{"formula": "Ta2N", "sg": "P-3m1, No. 164", "case": "unsupported (0001) film with a thickness of 3.92 nm, made, 24 atomic planes, both surfaces ending in Ta 1.26 Å above the adjacent N plane as cut", "xc": "r2SCAN", "remark": "not checked against measurements", "energy per atom relative to the bulk crystal at 0 K [eV/atom]": 0.132, "energy relative to bulk, normalised to the nominal surface area (T = 0 K) [J/m^2]": 3.09}
{"formula": "OsAl", "sg": "Pm-3m", "case": "free-standing 0.85 nm thick (110) film, 4 atomic layers", "xc": "RPBE on rescaled r2SCAN geometries", "remark": "not checked against measurements", "energy per atom relative to the bulk crystal at 0 K [eV/atom]": 0.448, "energy relative to bulk, normalised to the nominal surface area (T = 0 K) [J/m^2]": 2.21}
{"formula": "TiSi2", "sg": "Cmcm, No. 63", "case": "unsupported (001) film with a thickness of 1.07 nm, made, 6-layer slab", "xc": "PBEsol on rescaled r2SCAN geometries", "remark": "not checked against measurements", "energy per atom relative to the bulk crystal at 0 K [eV/atom]": 0.300, "energy relative to bulk, normalised to the nominal surface area (T = 0 K) [J/m^2]": 1.83}
{"formula": "Cu2Al3", "sg": "P-3m1, No. 164", "case": "freestanding [2-1-10]-oriented nanowire, 0.56 nm in diameter,, 7 atoms/cell, cell formula Al4Cu3", "xc": "RPBE on rescaled r2SCAN geometries", "remark": "not checked against measurements", "energy per atom relative to the bulk crystal at 0 K (excess atoms referenced to Cu metal) [eV/atom]": 0.724, "excess energy normalised by nominal surface area (T = 0 K, extra atoms referred to copper metal) [J/m^2]": 1.08}
{"formula": "MoSi2", "sg": "I4/mmm", "case": "free-standing 2 nm diameter [110] nanowire, 106 atoms per repeat, as Mo36Si70", "xc": "r2SCAN", "remark": "not checked against measurements; magnetic here, unlike the bulk, perhaps spuriously", "energy per atom relative to the bulk crystal at 0 K (excess atoms referenced to Mo metal) [eV/atom]": 0.409, "excess energy normalised by nominal surface area (T = 0 K, extra atoms referred to molybdenum metal) [J/m^2]": 2.45}
{"formula": "Al3Hf", "sg": "I4/mmm", "case": "free-standing 2.96 nm thick (101) film, D022 structure, 33 atomic layers, both faces Al-terminated and cut 0.90 Å above the next Al layer", "xc": "PBEsol on rescaled r2SCAN geometries", "remark": "not checked against measurements; partly reconstructed from the ideal cut", "energy per atom relative to the bulk crystal at 0 K (excess atoms referenced to Al metal) [eV/atom]": 0.114, "excess energy normalised by nominal surface area (T = 0 K, extra atoms referred to aluminum metal) [J/m^2]": 1.59}